DFT results

Task: estimate the GGA-PBEsol result for tetragonal Ti₄NiCu in P4/mmm.
Answer: formation enthalpy -0.2 eV atom⁻¹

Task: estimate the MACE-MPA-0 (machine-learned potential) result for monoclinic MgAs₂O₄ in C2/m.
Answer: formation enthalpy -1.7 eV atom⁻¹

Task: estimate the GGA-PBEsol result for cubic potassium auride oxide in Pm-3m.
Answer: formation enthalpy -0.7 eV atom⁻¹

Task: estimate the TM result for triclinic Gd₃CuO₆ in P-1 (remark: doubtful: it includes the strain energy of another functional's geometry).
Answer: formation enthalpy -2.8 eV atom⁻¹

Q: What does PET-OMAD-S (machine-learned potential) give for rhombohedral In₇P₂As₄Sb in R3m?
A: The formation enthalpy is -0.2 eV atom⁻¹.

Task: estimate the SCAN+rVV10 result for monoclinic Al₅N₂AsSb₂ in Cm (remark: doubtful: it includes the strain energy of another functional's geometry).
Answer: formation enthalpy -0.5 eV atom⁻¹

Q: What does r²SCAN give for antiperovskite Ba₃SnO in Pm-3m?
A: The formation enthalpy is -1.6 eV atom⁻¹.

Q: What does GGA-PBEsol give for rhombohedral Ti₂GaS in R3m?
A: The formation enthalpy is -0.9 eV atom⁻¹.

Task: estimate the LDA result for tetragonal LaIr₂Zn₂ in I4/mmm (remark: doubtful: it includes the strain energy of another functional's geometry).
Answer: formation enthalpy -0.3 eV atom⁻¹

Task: estimate the HSE result for orthorhombic Sc₂ZrGa in Pmm2 (remark: doubtful: it includes the strain energy of another functional's geometry).
Answer: formation enthalpy -0.3 eV atom⁻¹

Task: estimate the HSE result for rhombohedral BaRhSi₂ in R-3m (remark: doubtful: it includes the strain energy of another functional's geometry).
Answer: formation enthalpy -0.7 eV atom⁻¹

Task: estimate the r²SCAN result for orthorhombic Ca₂Fe₄B₄ON in Cmmm.
Answer: formation enthalpy -0.7 eV atom⁻¹

Q: What does RPA@r²SCAN give for tetragonal CaAgO₂ in P4/mmm (remark: doubtful: it includes the strain energy of another functional's geometry)?
A: The formation enthalpy is -1.6 eV atom⁻¹.

Task: estimate the LDA result for tetragonal KHI₂ in I4/mcm.
Answer: formation enthalpy -1.1 eV atom⁻¹

Task: estimate the HSE result for tetragonal RbZn₄P₂As in P4/mmm.
Answer: formation enthalpy -0.4 eV atom⁻¹

Task: estimate the vdW-DF2 result for tetragonal MgCdSe₂ in I4₁/amd.
Answer: formation enthalpy -0.9 eV atom⁻¹